Calculated properties

Q: What does DFT (r2SCAN) give for KRb3Na2Ir2Br12 (Cm)?
A: The minimum distance from Rb to its nearest neighbors is 3.530 angstrom and the longest Rb–neighbour distance in the first coordination sphere is 3.752 angstrom.